First-principles data

| crystal | space group | case | method | remark | result |
|---|---|---|---|---|---|
| homogeneous gas-phase protolytic reaction between MoO2Cl2 and HCOOH producing MoO2(HCOO)Cl and HCl | - | - | ωB97M-V//ωB97X-D3(BJ) | this method missed its lab check on activation energies | ΔH‡ (298 K, singlet path, vs. separated reactants) 22.8 kJ mol⁻¹ |
| SrSnO3 in its perovskite form | - | I4/mcm film in (001) orientation, strained -3% along both in-plane directions, a ≤ b in the pseudocubic basis | DFT-LDA | the same calculation in PBEsol on the r2SCAN+rVV10 structure missed its lab check | electronic contribution to the permittivity along a 4.24; ε_∞ along b 4.24; ε_∞ (E ∥ c) 4.40 |
| GaP | F-43m | In substituting for Ga at an intrinsic stacking fault (ISF) on (111), in the q = 0 charge state | PBEsol on rescaled r²SCAN geometries (VASP) | not checked against measurements | ΔE_seg (site adjacent to the fault plane, nearest position, negative = segregation favored) -0.034 eV |
| amorphous indium gallium zinc oxide with an atomic ratio of In:Ga:Zn = 1:2:1 | - | In atom (neighbours O at 2.09, 2.11, 2.18, 2.21 and 2.23 Å; nearest metal Ga at 2.88 Å; 2.44 Å from the defect) at an O vacancy (charge +1; the missing O was bonded to 3 In and 1 Ga; nearest metals In at 2.4 Å, In at 2.4 Å, In at 2.6 Å, Ga at 2.9 Å and Zn at 3.1 Å) | LAK on r²SCAN geometries | not checked against measurements; a learned potential made the glass; it may ionize in a larger cell; the isotropic part lacks core polarization; this form is never the stable one in HSE06 | ¹¹⁵In Fermi contact hyperfine coupling 508 MHz; principal value of A(¹¹⁵In) with the smallest magnitude 499 MHz; principal ¹¹⁵In hyperfine coupling constant of intermediate magnitude 500 MHz; principal hyperfine parameter A_ii of ¹¹⁵In (largest in magnitude) 524 MHz |
| Si(100)-(2×1), with one H on each dimer atom | - | reaction Si-H* + HfCp(NMe2)3 → Si-Hf(C5H5)(NMe2)2* + HNMe2 (ligand exchange on a hydrogen-ended surface), 1.18 nm² cell | r²SCAN+rVV10 | - | transition-state interatomic distance of the H–N bond made in the reaction 1.33 angstrom; transition-state interatomic distance of the Hf–Si bond made in the reaction 4.51 angstrom; d(Si–H) at the TS (bond cleaved) 1.83 angstrom; d(Hf–N) at the TS (bond cleaved) 2.17 angstrom; lower limit of the transition-state imaginary frequency 953 cm^-1 |
| vacant O site at the 180° domain wall lying in the (100) plane of the polar o-phase (Pca2₁) of Hf0.5Zr0.5O2 | - | with the tetragonal pattern reversed and the polar layers in register, cations ordered in planes that alternate along c, charge 0, defect at (0.25, 0.25, 0.25) of the non-polar parent's cell, 4-fold O site, one defect per 51 Å² of wall | PBEsol on r²SCAN+rVV10 geometries | not checked against measurements | defect-to-DW binding energy (positive means attraction) 0.105 eV; energy difference between the two domains (absolute value) 0.032 eV |
| zinc-blende ZnSe | F-43m | C on Se's site | r²SCAN with HSE06 band edges | may be too deep; the host's gap may be too narrow; only probably shallow | (0/-1) CTL above the VBM 0.22 eV; (0/-1) CTL below the CBM 2.20 eV |
| dissociation of an isolated SnHCl2 molecule into SnCl2 and H⁻ upon capture of a free electron | - | - | r²SCAN-D4//ωB97X-D3(BJ) | not checked against measurements | thermochemical threshold at 0 K 0.45 eV |